Crystal	Symmetry	Case	Method	Remark	Result
mercury	No. 191	ε_[0001] = +0.8%, uniaxial	r2SCAN+D3(BJ)	-	⟨v<sub>F</sub>⟩ 10.08 10⁵ m/s
hexagonal lithium peroxide	-	(0001) plane strained biaxially by -1.5%	GGA-PBEsol	-	electron band mass 0.89 m_e
Nb<sub>2</sub>WVO<sub>8</sub>	No. 35	(001)-plane biaxial strain: -4.5%, cell clamped out of plane	r²SCAN	-	theoretical bandgap energy 0.0 eV
spinel cadmium chromium selenide	No. 227	-	GGA-PBE	-	harmonic average of the effective mass of holes over crystal directions 3.667 m_e; Voigt–Reuss–Hill shear modulus 25.14 GPa; Young's modulus (Voigt–Reuss–Hill average) 66.97 GPa; c<sub>11</sub> 88.92 GPa; c<sub>12</sub> 55.04 GPa; c<sub>44</sub> 32.76 GPa
AlScFe<sub>2</sub>O<sub>6</sub>	No. 146	-	GGA-PBEsol	-	magnetic moment per atom 0.0 μB/atom
Ba<sub>2</sub>Pd<sub>4</sub>PGe<sub>3</sub>	No. 99	-	PW91	doubtful: it includes the strain energy of another functional's geometry	formation enthalpy -0.7 eV/atom
Sb2Sr2CdFe2O8	I4/mmm	-	r2SCAN+rVV10	doubtful: the average over energy may be far from the value at the Fermi level itself, and can even change the other way	DOS within ~0.4 eV of E<sub>F</sub> 0.276 states/eV per atom; near-E<sub>F</sub> spin polarization -49.59 %
AuInO<sub>2</sub>	No. 99	-	LDA	doubtful: it includes the strain energy of another functional's geometry	formation enthalpy -0.5 eV/atom
Ge<sub>3</sub>Si<sub>2</sub>C<sub>3</sub>	No. 6	-	r²SCAN	doubtful: it includes the strain energy of another functional's geometry	formation enthalpy 0.4 eV/atom
TaRuC<sub>2</sub>	No. 174	-	WC	-	DOS within ~0.4 eV of E<sub>F</sub> 0.447 states/eV per atom
antiperovskite Sc<sub>3</sub>BPb	-	+4.5% shear, axes [110] and [001]	PW91	-	DOS within ~0.2 eV of E<sub>F</sub> 0.277 states/eV per atom
InAl<sub>3</sub>P<sub>2</sub>As<sub>2</sub>	No. 25	(010) plane strained biaxially by +1.5%	GGA-PBEsol	doubtful	ε<sub>∞</sub> (isotropic average) 9.882
Cr2Re2O9	Fdd2	-	r²SCAN	-	largest on-site spin moment 2.800 μ_B
Zr<sub>3</sub>Hg	No. 223	-	GGA-PBEsol	-	formation enthalpy -0.3 eV/atom
Ti5NbN6	C2/m	-1.5% biaxial strain in the (001) plane	CHGNet 0.3.0 (machine-learned potential)	-	mean atomic volume 10 Å³ per atom
EuZn<sub>2</sub>GaGe	No. 129	-	PBE+U	-	mean atomic volume 20 Å³ per atom